When self-trapped holes (a peroxide at charge +2) in amorphous InGaZnO4 (cooled at 3 K/ps) (on atoms within a few Å of an O site at the top of the valence band, originally bonded to Zn at 1.89 Å, Zn at 1.94 Å, Zn at 1.99 Å, Zn at 2.10 Å) is calculated with HSE06 (remark: a learned potential made the glass; not checked against measurements, and a related check on crystals missed; a single hole may be bound too weakly; one site in one model; a lower form of another sort isn't counted), the trap depth E_c − E_t (+2/+1) is 0.67 eV, the trap depth E_c − E_t (+1/0) is 2.22 eV, the trap level E_t − E_v (+2/+1) is 1.82 eV and the trap level E_t − E_v (+1/0) is 0.26 eV.